Simulation summary

NbS in P-6m2, (11-20) surface, 9.8 Å film
functional: optB88-vdW
E_surf: 1.45 J m⁻²

simple cubic Ge(111) surface in Pm-3m, #221, 4.6 Å thick film
functional: PBE
remark: doubtful: it includes the strain energy of another functional's geometry
E_surf: 0.61 J m⁻²
measured: Ge (Fd-3m): surface energy 1.06 J/m² ((111) face, specific surface energy of cleavage plane, near liquid nitrogen temperature)

NbVC(11-20) surface in P3m1, #156, 7.5 Å thick film
functional: LDA
remark: doubtful: it includes the strain energy of another functional's geometry
E_surf: 3.43 J m⁻²

Al3PAs2(11-20) surface in P3m1, #156, 7.9 Å thick film
functional: r2SCAN
remark: doubtful: it includes the strain energy of another functional's geometry
E_surf: 0.89 J m⁻²

CaBi2 in Cmcm, (001) surface, 11.3 Å film
functional: PET-OMat-S (machine-learned potential)
E_surf: 0.47 J m⁻²

B1 ZnO(110) surface, 9.1 Å thick film
functional: PBE+D3(BJ)
remark: doubtful: it includes the strain energy of another functional's geometry
E_surf: 1.81 J m⁻²

Ca2GaSn in Amm2, (010) surface, 4.5 Å film
functional: PBEsol
E_surf: 0.84 J m⁻²

Hf3C2N(010) surface in Immm, #71, 6.8 Å thick film
functional: AM05
remark: doubtful: it includes the strain energy of another functional's geometry
E_surf: 1.91 J m⁻²

PtPdAuIn(110) surface in Pmm2, #25, 4.8 Å thick film
functional: PBEsol
remark: doubtful: it includes the strain energy of another functional's geometry
E_surf: 1.20 J m⁻²

GeSc2SeTe3 in Imm2, (100) surface, 14.3 Å film
functional: PW91
remark: doubtful: it includes the strain energy of another functional's geometry
E_surf: 0.18 J m⁻²

CuPt-ordered AlGaAs2(11-20) surface, 6.1 Å thick film
functional: WC
remark: doubtful: it includes the strain energy of another functional's geometry
E_surf: 0.81 J m⁻²

WC-type MoP(11-20) surface, 6.5 Å thick film
functional: LDA
remark: doubtful: it includes the strain energy of another functional's geometry
E_surf: 2.83 J m⁻²

hcp Cu in P63/mmc, (0001) surface, 4.1 Å film
functional: WC
remark: doubtful: it includes the strain energy of another functional's geometry
E_surf: 1.53 J m⁻²
measured: Cu (Fm-3m): mean surface energy 1.78 J/m²

Pb3SSe2(010) surface in Immm, #71, 12.1 Å thick film
functional: r²SCAN+rVV10
remark: doubtful: it includes the strain energy of another functional's geometry
E_surf: 0.32 J m⁻²

TaP in I41md, (110) surface, 7.1 Å film
functional: PBEsol
remark: doubtful: it includes the strain energy of another functional's geometry
E_surf: 2.63 J m⁻²

TiTaRu4Al2(11-20) surface in R-3m, #166, 8.6 Å thick film
functional: r2SCAN
remark: doubtful: it includes the strain energy of another functional's geometry
E_surf: 2.71 J m⁻²

InAlO3(11-20) surface in R3c, #161, 5.2 Å thick film
functional: r2SCAN
E_surf: 1.40 J m⁻²

KCdSb in P4/nmm, (100) surface, 7.2 Å film
functional: PBEsol
E_surf: 0.39 J m⁻²

IrCoGeSi(001) surface in P2_1, #4, 4.8 Å thick film
functional: PBE
E_surf: 1.13 J m⁻²

wurtzite CdTe(10-10) surface, 16.2 Å thick film
functional: PBE
E_surf: 0.18 J m⁻²

TiNbMo2(010) surface in Imm2, #44, 6.6 Å thick film
functional: PBEsol
E_surf: 2.74 J m⁻²

zinc-blende InP in F-43m, (110) surface, 12.6 Å film
functional: SevenNet-0+D3(BJ) (machine-learned potential)
E_surf: 0.75 J m⁻²
measured: surface energy 0.86 J/m² ((110) face, fracture surface energy)

rock-salt LaSe(110) surface, 10.6 Å thick film
functional: PET-OMAD-S (machine-learned potential)
E_surf: 0.70 J m⁻²

rock-salt LaAs(001) surface, 6.2 Å thick film
functional: r2SCAN
E_surf: 0.62 J m⁻²

Na3BiO4(100) surface in I-42m, #121, 7.9 Å thick film
functional: r2SCAN
E_surf: 0.82 J m⁻²

PdAu(110) surface in Pm-3m, #221, 9.1 Å thick film
functional: rev-vdW-DF2
remark: doubtful: it includes the strain energy of another functional's geometry
E_surf: 1.49 J m⁻²

low quartz (SiO2), (0001) slab, 11.0 Å thick film
functional: PBE
E_surf: 2.17 J m⁻²
measured: SiO2 (quartz, P3121): mean surface energy 0.78 J/m² (powder)

pyrite-type ZnSe2(110) surface, 6.6 Å thick film
functional: PBEsol
E_surf: 0.50 J m⁻²

C49 ZrSi2(110) surface, 3.6 Å thick film
functional: PET-OMat-S (machine-learned potential)
E_surf: 1.73 J m⁻²

orthorhombic NiSi(100) surface in Pnma, #62, 5.2 Å thick film
functional: PBEsol
remark: doubtful: it includes the strain energy of another functional's geometry
E_surf: 2.40 J m⁻²

AgCuAl in Imm2, (100) surface, 9.1 Å film
functional: PET-MAD-S 1.6 (machine-learned potential)
remark: doubtful
E_surf: 1.49 J m⁻²

orthorhombic PtSi(100) surface, 8.4 Å thick film
functional: PET-OMat-S (machine-learned potential)
E_surf: 1.32 J m⁻²